Formula, Symmetry, Theory, Result
SrCuScTeS₂, No. 63, DFT (r2SCAN), absolute value of the nuclear quadrupole coupling constant of copper 14.6 MHz; highest zero-field quadrupole resonance frequency of the Cu nuclei 7.45 MHz; electric field gradient Vzz at Sc 1.62 ×10²¹ V/m²; Sc quadrupolar asymmetry parameter ηQ 0.73; absolute value of the nuclear quadrupole coupling constant of scandium 8.63 MHz; highest zero-field quadrupole resonance frequency of the Sc nuclei 1.74 MHz
K₃PtHS₂O₆Cl₂, No. 36, r2SCAN shifted to the HSE06 gap, refractive index extrapolated to infinite wavelength 1.72; electronic contribution to the dielectric constant 2.96; n at 589 nm 1.75; long-wavelength Δn 0.105; birefringence (λ = 589 nm) 0.120; Abbe number Vd 31
Y₆Ge₂SbSe₃, No. 12, r2SCAN+rVV10, R(450 nm) 34 %; R(550 nm) 33 %; R(633 nm) 36 %; R(650 nm) 37 %
K₃NaOsO₆, No. 167, DFT (r2SCAN), computed direct band gap with SOC 1.65 eV